Computed values

| crystal | space group | case | theory | remark | vacuum work function [eV] |
|---|---|---|---|---|---|
| BiTeSe4 | P-1, #2 | atomically thin sheet, 1-layer-thick film | LDA | - | 5.71 |
| LiAuP2 | C2/m | (010) surface, 8.0 Å film | HSEsol | doubtful | 5.00 |
| BaSbAs(010) surface | P2_1/m, #11 | thickness t = 8.5 Å | r2SCAN+SOC | - | 3.36 |
| Sr3Mg2Zn7 | C2/m | (100) surface, 14.0 Å film | PBEsol | - | 3.09 |
| NbRh | Pmma | (001) surface, 14.4 Å film | PBEsol | - | 4.44 |
| Co3Pd2Ni3 | R3m | (11-20) surface, 6.4 Å film | PBEsol | - | 4.63 |
| Nb2CoAl3 | - | thin (10-10)-oriented layer, ~13 Å thick, indexed on the ordered crystal's axes, outermost Al replaced by Ru | r²SCAN | - | 4.31 |
| ordered SnTe0.25S1.75 | - | neutral vacant sulfur site (site 3 of 3) in a sheet, 36-atom host supercell | SCAN+rVV10 | doubtful | 5.09 |
| LaScNi2Ga2(11-20) surface | P-3m1, #164 | thickness t = 8.5 Å | r²SCAN | - | 3.67 |
| Sc3NiAl3Si2(10-10) surface | P-62m, #189 | thickness t = 17.0 Å | HISS | - | 3.40 |
| Co3Pt3Ni2(100) surface | Immm, #71 | thickness t = 9.1 Å | HSE06 | - | 4.55 |
| Au4Al | Cmmm | (010) surface, 14.6 Å film | r²SCAN | - | 5.08 |
| RhPdZnAl | P4mm | (110) surface, 10.7 Å film | LDA | - | 5.11 |
| HfTi4C2N3(110) surface | I4mm, #107 | thickness t = 6.5 Å | PBEsol | - | 3.21 |
| La3Ni3Ge2(110) surface | Cmcm, #63 | thickness t = 7.8 Å | optB88-vdW | - | 2.59 |
| SrZn2Ge2(100) surface | P4/nmm, #129 | thickness t = 8.7 Å | HSE12s | - | 3.81 |
| Pt2Sn(100) surface | I4/mmm, #139 | thickness t = 9.8 Å | r2SCAN+SOC | - | 4.84 |
| BaSrPdAg(110) surface | F-43m, #216 | thickness t = 16.2 Å | HSE06 | - | 2.14 |
| Ti3Fe2Ga(110) surface | P4/mmm, #123 | thickness t = 8.2 Å | PBEsol | - | 4.40 |
| IrCu | - | thin (100)-oriented layer, ~11 Å slab cut parallel to {111} of the cubic parent structure, with Al occupying the outermost Cu sites | PBEsol | - | 5.05 |
| UCoAl | P-62m | (10-10) surface, 16.7 Å film | PBEsol | - | 3.21 |
| CaNiPN | - | thin (100)-oriented layer, ~7 Å thick, indexed on the ordered crystal's axes, outermost Ca replaced by Cd | r²SCAN | - | 4.27 |
| CoAuAgSn2(11-20) surface | P3m1, #156 | thickness t = 4.3 Å | r²SCAN | doubtful: the cells may differ in a second way, such as a distortion that only some of them made, so their differences needn't come from the stated change | 4.20 |
| Nb2CuAl3(10-10) surface | P6_3/mmc, #194 | thickness t = 4.4 Å | r2SCAN+rVV10 | doubtful: the k-mesh, or the interpolation on it, may be too coarse | 4.29 |